Simulation summary

GGA-PBEsol gives orthorhombic Ti2W2Co2NiPt (Cmmm) ((001) plane strained biaxially by +0.5%) a calculated band gap of 0.00 eV. SCAN0 gives trigonal lanthanum silver antimonide (LaAg3Sb2) (P-3m1) ([1-100]–[11-20] shear strain: +1.12%) a calculated band gap of 0.93 eV. HSE06 predicts that LiBa4Bi3O12 (Im-3m) (remark: doubtful: two programs disagree under PBEsol) has a calculated band gap of 2.06 eV. MS-B86bl gives monoclinic Al2Ga6P2Sb5As (Cm) (remark: doubtful: the gap is so narrow that the bands may be crossed or inverted) a calculated band gap of 0.09 eV. rVV10 predicts that monoclinic manganese(II) molybdate (C2/c) (remark: not the ground state) has a calculated band gap of 0.44 eV. LDA predicts that tetragonal MnPtNi2 intermetallic (P4/mmm) has a calculated band gap of 0.00 eV. rVV10 gives monoclinic SnIrSSe3 (Pm) a calculated band gap of 0.00 eV. MN12-SX predicts that 2H delafossite copper aluminum dioxide ([1-100]–[0001] shear strain: +2.25%) has a calculated band gap of 3.67 eV. HSE06 gives trigonal Y3PtCd2 intermetallic (P-3m1) a calculated band gap of 0.00 eV. r²SCAN+rVV10+SOC gives CSe2 (P42/mnm) a calculated band gap of 2.37 eV. vdW-DF2 predicts that rhombohedral lead tin cadmium telluride (Pb2SnCd2Te5) (R3m) has a calculated band gap of 0.00 eV. HSE06 predicts that trigonal Ta2TiSiC4 (P3m1) ((10-10) plane strained biaxially by -2%) has a calculated band gap of 0.00 eV. r²SCAN predicts that cubic potassium calcium mercury antimonide (KCaHgSb) (P-43m) (using the KBaHgSb cell parameters) has a calculated band gap of 1.26 eV. r²SCAN predicts that trigonal Sn4GeSi3 (P3m1) (under 1 GPa pressure) has a calculated band gap of 0.00 eV. r²SCAN-L gives cubic Cd3In intermetallic (Pm-3m) a calculated band gap of 0.00 eV. rSCAN gives tetragonal barium bismuth vanadium nitride (Ba2BiVN4) (P4mm) a calculated band gap of 0.00 eV. HSE06 predicts that tetragonal iron platinum aluminum carbide (Fe2PtAlC) (P4/mmm) (using the Fe2NiAlC cell parameters) has a calculated band gap of 0.00 eV. HSE06 gives InAl7As8 (Pmm2) a calculated band gap of 1.99 eV. OFR2 gives tetragonal K4Cd4As2BiSb (I4mm) (using the K4Mg4As2BiSb cell parameters) a calculated band gap of 0.27 eV. r²SCAN+D3(BJ) gives C2H6Cl5SeTa (Cmc21) (at 1 GPa) a calculated band gap of 2.45 eV. LDA predicts that La8Pt2Se2TeS3 (C2/m) has a calculated band gap of 0.00 eV. optB86b-vdW predicts that tetragonal Cu7Pb intermetallic (I4/mmm) has a calculated band gap of 0.00 eV. GGA-PBEsol predicts that monoclinic FePd2Co2Pt4 intermetallic (Cm) (using the FeCu2Co2Pt4 cell parameters) has a calculated band gap of 0.00 eV. r²SCANh gives rhombohedral Rb4BeAsP (R3m) (using the Cs4BeAsP cell parameters) a calculated band gap of 1.31 eV.